DFT results

crystal	system	theory	remark	result
In-Ga-Zn oxide (amorphous, 4:1:1 metal atomic ratio)	In atom (bonded to 5 O at 2.06 to 2.47 Å), quenched structure 5, no defects	LAK on r²SCAN geometries	such values missed their lab check, which had only other elements; a learned potential made the glass	quadrupole coupling C_Q of ¹¹⁵In 269 MHz
amorphous In-Zn oxide (In:Zn = 2:1)	In atom (neighbours O at 2.03, 2.12, 2.18, 2.24 and 2.26 Å; nearest metal In at 3.08 Å; 3.99 Å from the defect) at an O vacancy (charge +2; the missing O was bonded to 3 In and 1 Zn; nearest metals Zn at 2.1 Å, In at 2.4 Å, In at 2.5 Å, In at 3.0 Å and Zn at 3.7 Å)	HSE06 on r²SCAN geometries	such values missed their lab check, which had only other elements; a learned potential made the glass; includes a lasting rearrangement of the glass	quadrupole coupling C_Q of ¹¹⁵In 369 MHz; field-gradient asymmetry η 0.44
amorphous In-Ga oxide (In:Ga = 2:1)	In atom (bonded to 7 O at 2.12 to 2.52 Å), defect-free, quenched sample 4	LAK on r²SCAN geometries	such values missed their lab check, which had only other elements; a learned potential made the glass	quadrupole coupling C_Q of ¹¹⁵In 282 MHz
amorphous In-Zn-O with In:Zn = 1:1	In atom (bonded to 5 O; 3.32 Å from the defect) at an O vacancy holding one H (charge -1; as H on metal; the missing O was bonded to 1 In and 3 Zn; nearest metals Zn at 2.2 Å, Zn at 2.2 Å, Zn at 2.2 Å, In at 2.3 Å and Zn at 2.7 Å)	HSE06 on r²SCAN geometries	such values missed their lab check, which had only other elements; a learned potential made the glass; it may ionize in a larger cell; metals trap two of the electrons, and in HSE06 such forms are almost never as stable as charge +1; the sign means little, as η is near 1	quadrupole coupling C_Q of ¹¹⁵In -128 MHz
amorphous In-Zn-O with In:Zn = 5:1	In atom (bonded to 6 O; to 5 O without the defect; 2.47 Å from the defect) at interstitial H (charge -1; as a hydroxyl; nearest metals In at 2.5 Å, In at 2.5 Å, In at 2.6 Å, In at 2.9 Å and In at 2.9 Å)	r2SCAN	such values missed their lab check, which had only other elements; a learned potential made the glass; the structure isn't a minimum in HSE06; it may ionize in a larger cell; metals trap two of the electrons, and in HSE06 such forms are almost never as stable as charge +1; includes a lasting rearrangement of the glass	quadrupole coupling C_Q of ¹¹⁵In 269 MHz; field-gradient asymmetry η 0.24
In-Ga-Zn oxide (amorphous, 2:3:1 metal atomic ratio)	In atom (bonded to 5 O; to 6 O without the defect; 2.25 Å from the defect) at an O vacancy with one H 2.9 Å away (charge -1; as H on metal; the missing O was bonded to 1 In and 2 Ga; the metals nearest to the vacant site are Ga at 1.4 Å, Ga at 1.6 Å, In at 2.2 Å, Ga at 2.8 Å and Ga at 3.5 Å)	LAK on r²SCAN geometries	such values missed their lab check, which had only other elements; a learned potential made the glass; metals trap two of the electrons, and in HSE06 such forms are almost never as stable as charge +1	quadrupole coupling C_Q of ¹¹⁵In 306 MHz
In-Ga-Zn oxide (amorphous, 3:1:1 metal atomic ratio)	In atom (bonded to 6 O at 2.03 to 2.64 Å), quenched structure 7, no defects	r²SCAN with semicore states	such values missed their lab check, which had only other elements; a learned potential made the glass	quadrupole coupling C_Q of ¹¹⁵In 211 MHz
In-Ga-Zn oxide (amorphous, 1:3:6 metal atomic ratio)	In atom (bonded to 6 O; 3.83 Å from the defect) at an O vacancy (charge +2; the missing O was bonded to 1 Ga and 2 Zn; nearest metals Zn at 2.3 Å, Zn at 2.4 Å, Ga at 2.5 Å, Zn at 2.9 Å and Ga at 3.0 Å)	HSE06 on r²SCAN geometries	such values missed their lab check, which had only other elements; a learned potential made the glass	quadrupole coupling C_Q of ¹¹⁵In -248 MHz
In-Ga-Zn oxide (amorphous, 1:1:4 metal atomic ratio)	In atom (bonded to 5 O; 3.99 Å from the defect) at an O vacancy holding two H (charge 0; as two H on metals; the missing O was bonded to 1 In, 1 Ga and 2 Zn; nearest metals Ga at 1.8 Å, Zn at 2.1 Å, In at 2.4 Å, Zn at 2.6 Å and Ga at 3.3 Å)	LAK on r²SCAN geometries	such values missed their lab check, which had only other elements; a learned potential made the glass	quadrupole coupling C_Q of ¹¹⁵In 79 MHz
amorphous In-Ga-Zn oxide (In:Ga:Zn = 10:1:1)	In atom (bonded to 6 O; 3.82 Å from the defect) at an O vacancy (charge 0; the missing O was bonded to 3 In and 1 Zn; nearest metals In at 2.1 Å, In at 2.1 Å, Zn at 2.6 Å, In at 2.9 Å and Zn at 3.7 Å)	LAK on r²SCAN geometries	such values missed their lab check, which had only other elements; a learned potential made the glass	quadrupole coupling C_Q of ¹¹⁵In 140 MHz
amorphous In-Ga-Zn oxide (In:Ga:Zn = 2:1:3)	In atom (bonded to 5 O at 2.08 to 2.42 Å), defect-free, quenched sample 4	r²SCAN with semicore states	such values missed their lab check, which had only other elements; a learned potential made the glass	quadrupole coupling C_Q of ¹¹⁵In 292 MHz
amorphous InGaZnO4 of low density (5.24 g/cm³)	In atom (with a share of the trapped electrons; neighbours O at 2.11, 2.21, 2.27 and 2.59 Å; H at 2.08 Å; nearest metal In at 2.84 Å; 1.55 Å from the defect) at an O vacancy holding one H (charge -1; as H on metal; the missing O was bonded to 2 In and 1 Zn; nearest metals In at 1.5 Å, In at 1.8 Å, Zn at 2.1 Å, Ga at 3.3 Å and Zn at 3.5 Å)	r2SCAN	such values missed their lab check, which had only other elements; a learned potential made the glass; it may ionize in a larger cell; metals trap two of the electrons, and in HSE06 such forms are almost never as stable as charge +1	quadrupole coupling C_Q of ¹¹⁵In 204 MHz; field-gradient asymmetry η 0.16
amorphous In-Ga-O with In:Ga = 1:1	In atom (with a share of the trapped electrons; neighbours O at 2.11, 2.18, 2.22 and 2.32 Å; nearest metal In at 2.96 Å; 2.6 Å from the defect) at interstitial H (charge -1; as a hydroxyl; nearest metals Ga at 2.4 Å, In at 2.5 Å, In at 2.6 Å, Ga at 3.1 Å and In at 3.2 Å)	LAK on r²SCAN geometries	such values missed their lab check, which had only other elements; a learned potential made the glass; metals trap two of the electrons, and in HSE06 such forms are almost never as stable as charge +1; includes a lasting rearrangement of the glass; the sign means little, as η is near 1	quadrupole coupling C_Q of ¹¹⁵In -154 MHz; field-gradient asymmetry η 0.81
In-Ga-Zn oxide (amorphous, 1:2:1 metal atomic ratio)	In atom (bonded to 5 O at 2.06 to 2.19 Å), quenched structure 5, no defects	r²SCAN with semicore states	such values missed their lab check, which had only other elements; a learned potential made the glass	quadrupole coupling C_Q of ¹¹⁵In 360 MHz
amorphous In-Ga-Zn oxide (In:Ga:Zn = 3:2:1)	In atom (bonded to 5 O; to 6 O without the defect; 2.78 Å from the defect) at an O vacancy with one H 6.8 Å away (charge +1; as H on metal; the missing O was bonded to 2 In, 1 Ga and 1 Zn; the metals nearest to the vacant site are Zn at 1.9 Å, In at 1.9 Å, Ga at 2.3 Å, In at 2.5 Å and In at 3.4 Å)	r2SCAN	such values missed their lab check, which had only other elements; a learned potential made the glass; includes a lasting rearrangement of the glass	quadrupole coupling C_Q of ¹¹⁵In 264 MHz; field-gradient asymmetry η 0.42
amorphous In-Ga-O with In:Ga = 1:2	In atom (bonded to 6 O; to 5 O without the defect; 3.70 Å from the defect) at an O vacancy holding one H (charge -1; as H on metal; the missing O was bonded to 3 Ga; nearest metals Ga at 1.6 Å, Ga at 2.1 Å, Ga at 2.9 Å, In at 3.1 Å and In at 3.4 Å)	HSE06 on r²SCAN geometries	such values missed their lab check, which had only other elements; a learned potential made the glass; metals trap two of the electrons, and in HSE06 such forms are almost never as stable as charge +1; includes a lasting rearrangement of the glass	quadrupole coupling C_Q of ¹¹⁵In -269 MHz
amorphous In-Zn-O with In:Zn = 1:2	In atom (bonded to 5 O at 2.09 to 2.13 Å), quenched structure 3, no defects	LAK on r²SCAN geometries	such values missed their lab check, which had only other elements; a learned potential made the glass	quadrupole coupling C_Q of ¹¹⁵In 263 MHz
non-crystalline In2O3	In atom (bonded to 5 O; 2.57 Å from the defect) at interstitial H (charge +1; as a hydroxyl; nearest metals In at 2.4 Å, In at 2.6 Å, In at 2.7 Å, In at 2.9 Å and In at 3.0 Å)	LAK on r²SCAN geometries	such values missed their lab check, which had only other elements; a learned potential made the glass	quadrupole coupling C_Q of ¹¹⁵In -238 MHz
In-Ga-Zn oxide (amorphous, 5:1:3 metal atomic ratio)	In atom (bonded to 6 O at 2.11 to 2.51 Å), quenched structure 6, no defects	r²SCAN with semicore states	such values missed their lab check, which had only other elements; a learned potential made the glass; the sign means little, as η is near 1	quadrupole coupling C_Q of ¹¹⁵In 224 MHz
amorphous In-Ga-Zn oxide (In:Ga:Zn = 3:1:2)	In atom (bonded to 5 O and 1 H; to 6 O without the defect; 2.28 Å from the defect) at an O vacancy holding two H (charge +2; as one H on metal and a hydroxyl; the missing O was bonded to 4 In; nearest metals In at 2.1 Å, In at 2.3 Å, In at 2.3 Å, In at 2.6 Å and Ga at 3.5 Å)	LAK on r²SCAN geometries	such values missed their lab check, which had only other elements; a learned potential made the glass	quadrupole coupling C_Q of ¹¹⁵In -147 MHz
amorphous In-Ga-O with In:Ga = 3:1	In atom (bonded to 6 O; 3.78 Å from the defect) at interstitial H (charge +1; as a hydroxyl; nearest metals Ga at 2.5 Å, In at 2.6 Å, In at 2.9 Å, In at 3.0 Å and In at 3.1 Å)	LAK on r²SCAN geometries	such values missed their lab check, which had only other elements; a learned potential made the glass	quadrupole coupling C_Q of ¹¹⁵In 276 MHz
amorphous In-Ga oxide (In:Ga = 1:5)	In atom (with a share of the trapped electrons; neighbours O at 2.14, 2.20 and 2.22 Å; nearest metal Ga at 2.70 Å; 2.21 Å from the defect) at an O vacancy holding one H (charge -1; as H on metal; the missing O was bonded to 1 In and 2 Ga; nearest metals Ga at 1.6 Å, Ga at 2.0 Å, In at 2.2 Å, Ga at 3.3 Å and Ga at 3.3 Å)	LAK on r²SCAN geometries	such values missed their lab check, which had only other elements; a learned potential made the glass; metals trap two of the electrons, and in HSE06 such forms are almost never as stable as charge +1	quadrupole coupling C_Q of ¹¹⁵In -383 MHz; field-gradient asymmetry η 0.33
amorphous In-Ga-Zn oxide (In:Ga:Zn = 2:1:1)	In atom (with a share of the trapped electrons; neighbours O at 2.19, 2.22, 2.23 and 2.27 Å; H at 2.06 Å; nearest metal In at 2.79 Å; 1.83 Å from the defect) at an O vacancy holding one H (charge -1; as H on metal; the missing O was bonded to 3 In and 1 Zn; nearest metals In at 1.8 Å, In at 2.1 Å, Zn at 2.2 Å, In at 2.3 Å and Ga at 3.2 Å)	LAK on r²SCAN geometries	such values missed their lab check, which had only other elements; a learned potential made the glass; it may ionize in a larger cell; metals trap two of the electrons, and in HSE06 such forms are almost never as stable as charge +1	quadrupole coupling C_Q of ¹¹⁵In -284 MHz; field-gradient asymmetry η 0.40
amorphous In-Ga-Zn oxide (In:Ga:Zn = 1:3:2)	In atom (bonded to 6 O at 2.07 to 2.32 Å), defect-free, quenched sample 8	LAK on r²SCAN geometries	such values missed their lab check, which had only other elements; a learned potential made the glass	quadrupole coupling C_Q of ¹¹⁵In -193 MHz